Calculated properties

| Compound | Symmetry | System | Functional | Remark | Result |
|---|---|---|---|---|---|
| PtN₂O₂ | R-3m | - | TASK | doubtful | harmonic mean of the directional hole effective masses 3.488 m₀ |
| CsBe₄As₃ | P4/mmm | -1.5% axial strain in the [001] direction | GLLB-SC | - | harmonic mean of the directional hole effective masses 0.307 m₀ |
| Li₂TlAsS₄ | I-42m | - | DFT-PBEsol | doubtful | harmonic mean of the directional hole effective masses 0.677 m₀ |
| CsNa2TaSe3O | Cm | at 2 GPa | LAK | - | harmonic mean of the directional hole effective masses 1.172 m₀ |
| Mg2NaAlSe4 | I-42m | - | DFT-HSE06 | doubtful | harmonic mean of the directional hole effective masses 1.560 m₀ |
| Zn2Sb2O7 | C2/m | -1.2% uniaxial strain along [001] | AK13 | - | harmonic mean of the directional hole effective masses 3.089 m₀ |
| β-tridymite SiO₂ | - | applied [1-100]–[0001] shear of +2.4% | DFT-PBEsol | doubtful | harmonic mean of the directional hole effective masses 1.459 m₀ |
| ZnPb₂S₂Se | C2 | - | DFT-PBEsol | doubtful: the gap is so narrow that the bands may be inverted | harmonic mean of the directional hole effective masses 0.300 m₀ |
| monoclinic benzene (C₆H₆) | - | - | DFT-r2SCAN | doubtful | harmonic mean of the directional hole effective masses 2.771 m₀ |
| C₅H₁₀N₁₀O₂ | P-1 | under 1 GPa | rVV10 | doubtful | harmonic mean of the directional hole effective masses 5.280 m₀ |
| NiAs-type BaO | - | - | DFT-PBEsol | doubtful | harmonic mean of the directional hole effective masses 1.099 m₀ |
| Ag₂SiO₃ | P2₁2₁2₁ | +1.5% (001) biaxial strain, out-of-plane dimension fixed | DFT-PBEsol | - | harmonic mean of the directional hole effective masses 1.691 m₀; total energy per atom referenced to zero strain 3.334 meV atom⁻¹; avg. in-plane stress (+ = tension) 2.996 GPa |
| ZnAs2Te | R3m | +1% biaxial strain in the (0001) plane | r2SCAN+D3(BJ) | - | harmonic mean of the directional hole effective masses 0.277 m₀; total energy per atom referenced to zero strain 1.680 meV atom⁻¹; avg. in-plane stress (+ = tension) 1.142 GPa |
| B2 SrO | - | - | AK13 | - | harmonic mean of the directional hole effective masses 0.876 m₀ |
| Ti₃Pt₂NiSi₃ | P3m1 | +2% strain along the [11-20] axis, no transverse cell relaxation | LAK | - | harmonic mean of the directional hole effective masses 0.875 m₀ |
| AgZn₂GaSe₄ | I-42m | - | DFT-PBEsol | - | harmonic mean of the directional hole effective masses 0.203 m₀ |
| Bi₂SiN₂O₂ | P-3m1 | - | vdW-DF-C09 | - | harmonic mean of the directional hole effective masses 1.128 m₀ |
| BiSbSeTe₂ | C2 | - | r2SCAN+D3(BJ) | - | harmonic mean of the directional hole effective masses 0.409 m₀ |
| In₂AlPAs₂ | P3m1 | under 3 GPa | DFT-PBEsol | - | harmonic mean of the directional hole effective masses 0.135 m₀ |
| MgGeO₃ ilmenite | - | -1.5% axial strain in the [1-100] direction | DFT-r2SCAN | - | harmonic mean of the directional hole effective masses 1.583 m₀; total energy per atom referenced to zero strain 2.332 meV atom⁻¹; uniaxial tensile stress (negative in compression) -4.821 GPa |
| GaSCl | Amm2 | +0.75% equibiaxial strain in (001) | SCAN+rVV10 | - | harmonic mean of the directional hole effective masses 1.594 m₀; total energy per atom referenced to zero strain 0.544 meV atom⁻¹; avg. in-plane stress (+ = tension) 0.449 GPa |
| MgNbVO₆ | Cm | - | DFT-PBEsol | doubtful | harmonic mean of the directional hole effective masses 2.054 m₀ |
| Mg4CdSnS6 | P2/m | - | SCAN | - | harmonic mean of the directional hole effective masses 0.586 m₀ |
| C₂Br₆Zn | P2₁/c | under 2 GPa | rVV10 | - | harmonic mean of the directional hole effective masses 0.898 m₀ |